DFT-HSE06 predicts that potassium magnesium carbonate (No. 166) has a magnetic moment of 0.00 μ_B/atom.
r²SCAN+rVV10 predicts that Na4O(OH)2 (No. 12) has a magnetic moment of 0.00 μ_B/atom.
DFT-PBE gives La3Al (No. 62) a magnetic moment of 0.00 μ_B/atom.
DFT-r2SCAN predicts that vacancy-ordered layered perovskite cesium bismuth bromide has a magnetic moment of 0.00 μ_B/atom.
r²SCAN+rVV10 predicts that CsCr2F7 (No. 63) has a magnetic moment of 0.00 μ_B/atom.
r²SCAN+rVV10 predicts that Ca3Al2As4 (No. 15) has a magnetic moment of 0.00 μ_B/atom.
r²SCAN+U gives RbPtCrF6 (No. 216) a magnetic moment of 0.56 μ_B/atom.
DFT-r2SCAN predicts that Li2ZnGe3 (No. 156) has a magnetic moment of 0.00 μ_B/atom.